DFT results

When the triclinic Cs2PtTe2S(001) surface (space group P-1) (against: water) is calculated with band alignment (HSE06, as a correction to r2SCAN+rVV10), the energy difference E_C − E(H⁺/H₂) at pH 7 (HSE06, vacuum scale) is 2.26 eV, the E(O₂/H₂O) − E_V (HSE06, pH 7) is -1.77 eV and the limiting margin by which the HSE06 band edges straddle the water redox potentials at pH 7 is -1.77 eV.

When the (101) surface of orthorhombic C (carbon) (space group Immm) is calculated with band alignment (HSE06, as a correction to r2SCAN+rVV10), the energy difference E_C − E(H⁺/H₂) at pH 7 (HSE06, vacuum scale) is -0.23 eV, the E(O₂/H₂O) − E_V (HSE06, pH 7) is 0.40 eV and the limiting overpotential available for splitting neutral water on the most stable crystal face at the HSE06 level is -0.23 eV.

We ran band alignment (HSE06, as a correction to r2SCAN+rVV10) on the tetragonal ordered Mg0.8Cd0.2S(310) surface (space group I4/m) (atoms: as cut, against: water) and found that its energy difference E_C − E(H⁺/H₂) at pH 7 (HSE06, vacuum scale) is 1.93 eV, its E(O₂/H₂O) − E_V (HSE06, pH 7) is -0.07 eV and its limiting margin by which the HSE06 band edges straddle the water redox potentials at pH 7 is -0.07 eV.

We ran band alignment (HSE06, as a correction to r2SCAN+rVV10) on the tetragonal AgIn3P2Te2(001) surface (space group P-4m2) and found that its energy difference E_C − E(H⁺/H₂) at pH 7 (HSE06, vacuum scale) is -0.09 eV, its E(O₂/H₂O) − E_V (HSE06, pH 7) is -0.27 eV and its limiting overpotential available for splitting neutral water on the most stable crystal face at the HSE06 level is -0.27 eV.

We ran band alignment (HSE06, as a correction to r2SCAN+rVV10) on the monoclinic ordered Mg0.5Cd0.5GeN2(010) surface (space group Pc) (against: water) and found that its energy difference E_C − E(H⁺/H₂) at pH 7 (HSE06, vacuum scale) is 0.76 eV, its E(O₂/H₂O) − E_V (HSE06, pH 7) is 1.07 eV and its limiting overpotential available for splitting neutral water on the most stable crystal face at the HSE06 level is 0.76 eV.

When the hexagonal Al3BC3(10-10) surface (space group P63/mmc) (against: water) is calculated with band alignment (HSE06, as a correction to r2SCAN+rVV10) (remark: the crystal distorts in a learned potential), the energy difference E_C − E(H⁺/H₂) at pH 7 (HSE06, vacuum scale) is 1.58 eV, the E(O₂/H₂O) − E_V (HSE06, pH 7) is -0.16 eV and the limiting overpotential available for splitting neutral water on the most stable crystal face at the HSE06 level is -0.16 eV.

We ran band alignment (HSE06, as a correction to r2SCAN+rVV10) on the (001) surface of alpha-ZnP2 (space group P43212) and found that its energy difference E_C − E(H⁺/H₂) at pH 7 (HSE06, vacuum scale) is 0.83 eV, its E(O₂/H₂O) − E_V (HSE06, pH 7) is 0.07 eV and its limiting overpotential available for splitting neutral water on the most stable crystal face at the HSE06 level is 0.07 eV.

When the monoclinic ordered Ge0.05Si0.95C(010) surface (space group Pm) is calculated with band alignment (HSE06, as a correction to r2SCAN+rVV10), the energy difference E_C − E(H⁺/H₂) at pH 7 (HSE06, vacuum scale) is 0.99 eV, the E(O₂/H₂O) − E_V (HSE06, pH 7) is 0.89 eV and the limiting overpotential available for splitting neutral water on the most stable crystal face at the HSE06 level is 0.89 eV.

We ran band alignment (HSE06, as a correction to r2SCAN+rVV10) on the trigonal BaIn2SiSe2S4(11-20) surface (space group P31) (against: water) and found that its energy difference E_C − E(H⁺/H₂) at pH 7 (HSE06, vacuum scale) is 0.71 eV, its E(O₂/H₂O) − E_V (HSE06, pH 7) is 1.08 eV and its limiting overpotential available for splitting neutral water on the most stable crystal face at the HSE06 level is 0.71 eV.

We ran band alignment (HSE06, as a correction to r2SCAN+rVV10) on the cubic BaSrZnTeO6(111) surface (space group F-43m) (against: water) (remark: from the mean of two faces 0.5 eV apart; about 1.4 eV less on a face of like energy; the crystal distorts in a learned potential) and found that its energy difference E_C − E(H⁺/H₂) at pH 7 (HSE06, vacuum scale) is 1.03 eV.

We ran band alignment (HSE06, as a correction to r2SCAN+rVV10) on the triclinic Cs3Li2GeAsP2(001) surface (space group P-1) (against: water) and found that its energy difference E_C − E(H⁺/H₂) at pH 7 (HSE06, vacuum scale) is 4.15 eV, its E(O₂/H₂O) − E_V (HSE06, pH 7) is -3.64 eV and its limiting margin by which the HSE06 band edges straddle the water redox potentials at pH 7 is -3.64 eV.

When the (0001) surface of trigonal WSeS (tungsten sulfide selenide) (space group P-3m1) is calculated with band alignment (HSE06, as a correction to r2SCAN+rVV10) (remark: about 0.7 eV more on a face of like energy), the energy difference E_C − E(H⁺/H₂) at pH 7 (HSE06, vacuum scale) is -0.24 eV.

We ran band alignment (HSE06, as a correction to r2SCAN+rVV10) on the trigonal MgBeSiC2(11-20) surface (space group P3m1) (against: water) (remark: a learned potential puts a cut that couldn't be used 0.66 J/m² lower) and found that its energy difference E_C − E(H⁺/H₂) at pH 7 (HSE06, vacuum scale) is 1.52 eV, its E(O₂/H₂O) − E_V (HSE06, pH 7) is -0.55 eV and its limiting overpotential available for splitting neutral water on the most stable crystal face at the HSE06 level is -0.55 eV.

When the (101) surface of KInSe2 (space group C2/c) (against: water) is calculated with band alignment (HSE06, as a correction to r2SCAN+rVV10) (remark: a learned potential puts a cut that couldn't be used 0.11 J/m² lower), the energy difference E_C − E(H⁺/H₂) at pH 7 (HSE06, vacuum scale) is 1.02 eV, the E(O₂/H₂O) − E_V (HSE06, pH 7) is 0.28 eV and the limiting overpotential available for splitting neutral water on the most stable crystal face at the HSE06 level is 0.28 eV.

We ran band alignment (HSE06, as a correction to r2SCAN) on the monoclinic Na3ScIn2S6(131) surface (space group C2/m) (against: water) and found that its energy difference E_C − E(H⁺/H₂) at pH 7 (HSE06, vacuum scale) is 0.86 eV, its E(O₂/H₂O) − E_V (HSE06, pH 7) is 0.78 eV and its limiting margin by which the HSE06 band edges straddle the water redox potentials at pH 7 is 0.78 eV.

We ran band alignment (HSE06, as a correction to r2SCAN+rVV10) on the orthorhombic Pb3Ti2O7(100) surface (space group Cmc21) (atoms: as cut, against: water) and found that its energy difference E_C − E(H⁺/H₂) at pH 7 (HSE06, vacuum scale) is 2.29 eV, its E(O₂/H₂O) − E_V (HSE06, pH 7) is -0.09 eV and its limiting margin by which the HSE06 band edges straddle the water redox potentials at pH 7 is -0.09 eV.

We ran band alignment (HSE06, as a correction to r2SCAN+rVV10) on the monoclinic Ag2CdSiSe3S(001) surface (space group Cm) and found that its energy difference E_C − E(H⁺/H₂) at pH 7 (HSE06, vacuum scale) is 0.23 eV, its E(O₂/H₂O) − E_V (HSE06, pH 7) is 0.14 eV and its limiting overpotential available for splitting neutral water on the most stable crystal face at the HSE06 level is 0.14 eV.

We ran band alignment (HSE06, as a correction to r2SCAN+rVV10) on the cubic indium zinc sulfide(210) surface (against: water) (remark: edges about 0.9 eV deeper on a face of like energy) and found that its energy difference E_C − E(H⁺/H₂) at pH 7 (HSE06, vacuum scale) is -0.38 eV, its E(O₂/H₂O) − E_V (HSE06, pH 7) is 1.59 eV and its limiting margin by which the HSE06 band edges straddle the water redox potentials at pH 7 is -0.38 eV.

We ran band alignment (HSE06, as a correction to r2SCAN) on the orthorhombic SrCdSiSe4(110) surface (space group Ama2) (against: water) and found that its energy difference E_C − E(H⁺/H₂) at pH 7 (HSE06, vacuum scale) is 0.77 eV, its E(O₂/H₂O) − E_V (HSE06, pH 7) is 1.02 eV and its limiting margin by which the HSE06 band edges straddle the water redox potentials at pH 7 is 0.77 eV.

We ran band alignment (HSE06, as a correction to r2SCAN+rVV10) on the tetragonal LiCuSiS3(101) surface (space group P42/mnm) and found that its energy difference E_C − E(H⁺/H₂) at pH 7 (HSE06, vacuum scale) is 1.16 eV, its E(O₂/H₂O) − E_V (HSE06, pH 7) is 0.79 eV and its limiting overpotential available for splitting neutral water on the most stable crystal face at the HSE06 level is 0.79 eV.

When the cubic ordered BaZr0.75Ti0.25O3(100) surface (space group Im-3m) is calculated with band alignment (HSE06, as a correction to r2SCAN+rVV10) (remark: from the mean of two faces 2.2 eV apart), the energy difference E_C − E(H⁺/H₂) at pH 7 (HSE06, vacuum scale) is 2.70 eV, the E(O₂/H₂O) − E_V (HSE06, pH 7) is 0.24 eV and the limiting overpotential available for splitting neutral water on the most stable crystal face at the HSE06 level is 0.24 eV.

We ran band alignment (HSE06, as a correction to r2SCAN+rVV10) on the monoclinic AsP3S6(100) surface (space group P21/m) and found that its energy difference E_C − E(H⁺/H₂) at pH 7 (HSE06, vacuum scale) is 0.42 eV, its E(O₂/H₂O) − E_V (HSE06, pH 7) is 1.18 eV and its limiting overpotential available for splitting neutral water on the most stable crystal face at the HSE06 level is 0.42 eV.